Computed values

crystal	case	theory	shortest adsorbate–surface O–Cu distance [Å]
PO(OMe)3 adsorbed on bare Cu(111)	coverage 1.14 × 10¹⁴ cm⁻², molecular state	vdW-DF2	2.26